First-principles data

Formula	Space group	Functional	Result
AgNi6La12	#204	r²SCAN	stiffness matrix element C11 57.4 GPa; stiffness matrix element C12 27.8 GPa; stiffness matrix element C44 10.1 GPa
C16H15BrN2OS2	#2	r2SCAN+rVV10	nearest-neighbour H–N distance 1.03 angstrom; nearest-neighbour C–H distance 1.08 angstrom; nearest-neighbour C–N distance 1.29 angstrom; nearest-neighbour C–O distance 1.35 angstrom; smallest carbon–carbon separation d_min 1.38 angstrom; nearest-neighbour C–S distance 1.66 angstrom
RhAuSb6	C2/m	r2SCAN+rVV10	volume 26.8 A^3/atom
C14H20N4S	#4	r2SCAN+rVV10	valence-band separation Ev1 − Ev2 0.00 eV